VPd (space group P4/nmm) | PET-OMat-S (machine-learned potential) | volume per atom 14.4 A^3/atom
CoPdNi14 (space group #38), neutral V_Ni center (site 3 of 7), 48-atom cell, from the pure elements | PBEsol | formation enthalpy 1.71 eV